{"formula": "Al2GaB2P5", "sg": "Cm", "xc": "r²SCAN", "mean electron effective mass [electron masses]": 0.34}
{"formula": "monoclinic SrAg2GaSi", "sg": "C2, monoclinic", "xc": "HSE06", "volume [Å³ per atom]": 21.6}
{"formula": "cubic Ca2TiPbO6", "sg": "Fm-3m, cubic", "xc": "GGA-PBEsol", "lowest optical phonon at the zone centre (negative if imaginary) [cm⁻¹]": -239.6, "mean electronic relative permittivity": 5.513, "long-wavelength refractive index (mean over directions)": 2.348, "birefringence (extraordinary less ordinary index)": 0.000}
{"formula": "monoclinic ordered Sn0.125Ge0.125Si0.75", "sg": "Pm, monoclinic", "xc": "rSCAN", "volume [Å³ per atom]": 22.0}
{"formula": "tetragonal Li2PbGeS4", "sg": "I-42m, tetragonal", "case": "under uniaxial strain of +2.4% in the [001] direction", "xc": "LDA", "energy relative to the unstrained cell [meV/atom]": 1.515, "uniaxial stress, positive in tension [GPa]": 0.984}
{"formula": "monoclinic V2Al3", "sg": "C2/m, monoclinic", "xc": "optB86b-vdW", "formation energy [eV per atom]": -0.23}
{"formula": "tetragonal RbLiMgCl4", "sg": "I4mm, tetragonal", "xc": "HSE06", "mean electron effective mass [electron masses]": 0.47}
{"formula": "tetragonal Y3Au2In", "sg": "P4/mmm, tetragonal", "case": "ε_biax = +2% in the (100) plane, all other strains zero", "xc": "r2SCAN+SOC", "density of states within about 0.2 eV of the Fermi level [states/eV per atom]": 0.569, "energy relative to the unstrained cell [meV/atom]": 10.36, "mean in-plane stress, positive in tension [GPa]": 3.277}
{"formula": "tetragonal CaZr2Ag2", "sg": "I4/mmm, tetragonal", "case": "in the unit cell of CaZr2Pt2", "xc": "HSE06", "calculated band gap [eV]": 0.00}
{"formula": "W3Nb", "sg": "Pmm2", "xc": "GGA-PBEsol", "remark": "without LO-TO splitting", "highest zone-center phonon frequency [cm⁻¹]": 284}
{"formula": "hexagonal Ti2Sn", "sg": "P63/mmc, hexagonal", "xc": "r2SCAN+SOC", "remark": "doubtful: the average over energy may be far from the value at the Fermi level itself, and can even change the other way", "density of states within about 0.2 eV of the Fermi level [states/eV per atom]": 0.472}
{"formula": "delafossite CuGaO2", "case": "+1.6% uniaxial deformation along [0001], cell otherwise fixed", "xc": "GGA-PBEsol", "energy relative to the unstrained cell [meV/atom]": 3.985, "uniaxial stress, positive in tension [GPa]": 7.560}
{"formula": "rhombohedral MgLa2HfO6", "sg": "R-3, rhombohedral", "xc": "r2SCAN+D3(BJ)", "volume [Å³ per atom]": 12.9}
{"formula": "orthorhombic ordered Ge0.625Si0.375", "sg": "Amm2, orthorhombic", "xc": "PET-OMAD-S (machine-learned potential)", "lowest optical phonon at the zone centre (negative if imaginary) [cm⁻¹]": 61.44}
{"formula": "monoclinic ordered In0.5Ga0.5SbSeTe2", "sg": "Pm, monoclinic", "xc": "SCAN", "density of states within about 0.2 eV of the Fermi level [states/eV per atom]": 0.152}
{"formula": "HfSb2", "sg": "P4/nmm", "case": "+6.75% shear strain between [110] and [001]", "xc": "GGA-PBEsol", "lowest optical phonon at the zone centre (negative if imaginary) [cm⁻¹]": 60.12}